## gas-phase protolysis Ru(C2H5)Cp(CO)2 + HI → RuCpI(CO)2 + C2H6
ωB97X-D3(BJ) results
Ru–I internuclear separation for the new bond in the first-listed product: 2.65 angstrom
MBO(Ru–I) for the new bond in the first product: 0.92
Hirshfeld partial charge on the Ru atom of the first product: 0.29 e
H-C distance (new bond, second product): 1.10 angstrom
Mayer bond index for the H-C bond formed in the second product: 0.98

## gaseous RuI4
PBE0-D3(BJ) results
distance from the central Ru to the ligand I atom: 2.485 angstrom
intrinsic atomic orbital partial charge on the central ruthenium: 0.40 e
central-atom Ru charge from Bader charge analysis: 0.50 e